Formula & Space group & System & Theory & Result & experiment \\
\hline
B1 ClRb & - & lattice parameters and atomic positions from r2SCAN+rVV10 & DD-RSH-CAM with spin-orbit coupling & computed minimum vertical gap between the valence and conduction bands 8.94 eV & band gap 8.5 eV (NaCl structure) \\
β-Mo$_2$N & - & - & BLYP & Mo spin moment 0.00 μB & - \\
MoI2 & Cmce & - & r2SCAN-L & heat of formation -0.4 eV/atom & formation enthalpy -105 kJ/mol, or -0.363 eV/atom \\
calomel (ClHg) & - & - & revPBE+D3 & cell parameter a 4.474 Å; lattice parameter c 11.024 Å & a = 4.48, c = 10.906 Å (calomel) \\